Q: What does r²SCAN give for calcium ruthenium nitride (Ca2RuN3) (space group Cmce, orthorhombic)?
A: The maximum sphere-projected spin moment is 0.28 μ_B and the energy of the lowest competing magnetic order relative to the lowest altermagnetic order is -16 meV per magnetic atom.

Q: What does HSE give for lanthanum nickel tin oxide (La2NiSnO6) (space group P21/c, monoclinic)?
A: The computed band gap is 4.8 eV.

Task: estimate the r²SCAN result for Cr5Si3 (space group I4/mcm) (remark: metallic, and in good metals electrons carry most of the heat).
Answer: ratio of bulk to shear moduli (K/G) 1.12, compressional wave velocity 7.21 km/s, speed of sound (transverse waves) 4.60 km/s, average acoustic velocity 5.06 km/s, Debye temperature θD 654 K and amorphous limit of the lattice thermal conductivity 1.7 W m-1 K-1
Measurements on Cr5Si3 (I4/mcm) find a Debye temperature of 502 K (film, Bloch-Grüneisen fit with parallel resistor, resistivity fit).

Q: What does r2SCAN+U+rVV10 give for cesium yttrium chromium chloride (CsYCrCl6) (space group C2, monoclinic)?
A: The opposite-spin valence band edge below the VBM is 2.44 eV and the absolute difference between majority- and minority-spin CBM energies is 1.46 eV.

Task: estimate the r²SCAN result for Sc5TiCu4 intermetallic (space group P4/mmm, tetragonal).
Answer: Drude plasma frequency 3.35 eV, rms Fermi velocity ⟨v_F²⟩^(1/2) 3.17 ×10⁵ m/s, resistivity–mean free path product (ρλ) 15.4 ×10⁻¹⁶ Ω m², lowest plasma frequency ωp 2.10 eV, largest intraband plasma frequency 3.83 eV and ρλ product along the best axis 12.5 ×10⁻¹⁶ Ω m²

Q: What does r²SCAN give for LaAg3F6 (space group P21/c)?
A: The electron mass 7° off the a-axis is 0.52 m₀, the me* along b is 0.68 m₀ and the electron effective mass at 7° from the normal to the ab plane is 0.72 m₀.

Q: What does HSE give for Cu3S2F2 (space group P21/c, monoclinic)?
A: The computed direct band gap is 1.28 eV.

Q: What does r2SCAN+U give for potassium molybdenum oxide (KMo5O13) (space group P21, monoclinic)?
A: The C44 is 43.6 GPa, the C55 is 93.0 GPa, the C66 is 43.6 GPa, the C15 is 6.9 GPa, the C25 is -9.4 GPa and the C35 is 45.4 GPa.